Calculated properties

4H-carborundum (space group P6_3mc), C antisite on the Si site complexed with Si-site Sc, 4H host, defect of charge -1 at the Si site having 4 C atoms between 1.88 and 1.89 Å away
functional: DFT (r2SCAN)
average Bader charge of 2 Si atoms 4.1 Å from the defect center: 2.75 e
Bader charge of one Si atom 4.5 Å from the defect center: 2.72 e